Simulation summary

compound  system  functional  remark  Fermi level, counted upwards from the conduction band minimum, at which the ion takes two electrons and parts into a neutral O vacancy and a distant ion (charge +1) [eV]
Cl_O in a-InGaZnO4 (cooling rate 3 K/ps)  averaged across sites  HSE  a learned potential made the glass; not checked against measurements; some of the neutral vacancies are shallow in r2SCAN, and may ionise in a larger cell  0.49